PBEsol on r2SCAN geometries predicts that 1/3[-1100](0001) slip in hexagonal SiC in P63mc, #186 (4H polytype, glide set, p = 10×10²⁰ cm⁻³ (free holes)) (remark: not checked against measurements) has an unstable stacking-fault energy, relaxed only along the normal of 2519 mJ/m² and a generalized stacking fault energy (GSFE) at the end of the slip path, relaxed only normal to the fault plane of 15.5 mJ/m².

a mean-field microkinetic model on optB88-vdW//rev-vdW-DF2 (worse than guessing on published processes) gives thermal ALD of Ni2Si on Ni-terminated δ-Ni2Si(100) (axes b < a < c) from NiCp(NO), then SiHCl3, then H2 (doses: 10 Pa for 2 s then 100 Pa for 10 s then 100 Pa for 10 s, with 5 s purges) (remark: this model missed its lab check; the precursor already loosens a ligand as it lands; the model has no sink for the precursor's carbon, so any that stays limits growth; some by-products' volatility is assumed; a dose's limit may be the assumed depth at some temperatures; near this end, the cycles swing, perhaps falsely, and their mean is taken) a lower bound of the atomic layer deposition temperature window, scanned over 50–400 °C of 175 °C.